Sr-Ir-In-Ga compound SrIrIn2Ga2 [Pmma], (001) slab, thickness t = 21.8 Å by PET-OMat-S (machine-learned potential) -> surface energy γ 0.57 J m⁻²
Ta-Ru compound Ta11Ru [Immm], (001) slab, thickness t = 20.6 Å by HSE06 hybrid DFT (remark: doubtful: it includes the strain energy of another functional's geometry) -> surface energy γ 2.78 J m⁻²
Sr-Cu compound Sr2Cu [I4/mcm], (101) slab, thickness t = 7.7 Å by r2SCAN meta-GGA -> surface energy γ 0.43 J m⁻²
Mg-Ni-Ga compound MgNi4Ga3 [R-3m], (10-10) slab, thickness t = 5.9 Å by DFT-LDA (remark: doubtful: it includes the strain energy of another functional's geometry) -> surface energy γ 1.85 J m⁻²
Ni-Cu compound Ni3Cu [R-3m], (11-20) slab, thickness t = 4.9 Å by PET-OMat-S (machine-learned potential) -> surface energy γ 2.30 J m⁻²
Ta-Sn compound TaSn2 [P6222], (0001) slab, thickness t = 9.8 Å by r2SCAN meta-GGA -> surface energy γ 1.32 J m⁻²
sodium tetrahydroaluminate (NaAlH4) [I41/a], (101) slab, thickness t = 9.0 Å by DFT-LDA (remark: doubtful: it includes the strain energy of another functional's geometry) -> surface energy γ 0.31 J m⁻²
Y2HfN3 [I4/mmm], (001) surface, 14.1 Å film by rev-vdW-DF2 (remark: doubtful: it includes the strain energy of another functional's geometry) -> surface energy γ 1.19 J m⁻²
beryllium copper iodide BeCu2I4 [I-42m], (101) slab, thickness t = 15.8 Å by HSE06 hybrid DFT -> surface energy γ 0.07 J m⁻²
gallium sesquioxide (Ga2O3) [Pbcn], (100) slab, thickness t = 14.7 Å by MACE-MPA-0 (machine-learned potential) -> surface energy γ 1.12 J m⁻²
Pd-Cu-Al compound Pd2CuAl [I4/mmm], (100) slab, thickness t = 12.0 Å by rev-vdW-DF2 (remark: doubtful: it includes the strain energy of another functional's geometry) -> surface energy γ 1.79 J m⁻²
Ti-Ta-Cu compound Ti2TaCu6 [P6/mmm], (10-10) slab, thickness t = 12.6 Å by HSE06 hybrid DFT (remark: doubtful: it includes the strain energy of another functional's geometry) -> surface energy γ 2.23 J m⁻²
lead cadmium sulfide Pb2CdS3 [Immm], (100) slab, thickness t = 4.0 Å by TPSS (remark: doubtful: it includes the strain energy of another functional's geometry) -> surface energy γ 0.21 J m⁻²
Ta5W4Ru [P4/mmm], (110) surface, 9.0 Å film by SevenNet-0 (machine-learned potential) -> surface energy γ 2.69 J m⁻²
Ba-Ni-Cu compound BaNiCu2 [R3m], (11-20) slab, thickness t = 10.4 Å by r2SCAN meta-GGA -> surface energy γ 0.91 J m⁻²
calcium palladium germanide Ca6Pd2Ge [P-62m], (10-10) slab, thickness t = 20.1 Å by DFT (PBEsol) -> surface energy γ 0.60 J m⁻²
AlAs2In2Sb [I-4m2], (100) slab, thickness t = 8.6 Å by SCAN+rVV10 (remark: doubtful: it includes the strain energy of another functional's geometry) -> surface energy γ 0.64 J m⁻²
GeO4Ti [I-4m2], (100) slab, thickness t = 5.6 Å by rigid-ion Morse (force field) -> surface energy γ 1.57 J m⁻²
Pd-Cu-Sn compound PdCu2Sn4 [R-3m], (10-11) slab, thickness t = 11.0 Å by rMS-RPBEl (remark: doubtful: it includes the strain energy of another functional's geometry) -> surface energy γ 0.68 J m⁻²
CdSeTe4Zn4 [Imm2], (100) slab, thickness t = 8.6 Å by HSE06 hybrid DFT -> surface energy γ 0.27 J m⁻²
Ti2WMoC4 [C2/m], (010) surface, 4.6 Å film by r2SCAN meta-GGA -> surface energy γ 3.26 J m⁻²
Ca2MoO5 [C2], (100) surface, 12.9 Å film by LAK (remark: doubtful: it includes the strain energy of another functional's geometry) -> surface energy γ 1.15 J m⁻²
elemental iron (Fe) [Fm-3m], (001) slab, thickness t = 3.4 Å by MEAM (force field) -> surface energy γ 2.30 J m⁻²; vs observed: Fe (Im-3m): mean surface energy 1.95 J/m² (in ultra high vacuum or helium)
S2Sc3Te2 [C2/m], (110) slab, thickness t = 10.7 Å by r2SCAN meta-GGA -> surface energy γ 0.65 J m⁻²